Within BEEF-vdW, titanium(IV) oxide(B) is found to have an energy relative to the anatase structure of -9.88 meV/atom.